triclinic H3BO3 (space group #2)
functional: HSE06
computed direct band gap: 8.24 eV
computed E_gap with SO coupling: 8.18 eV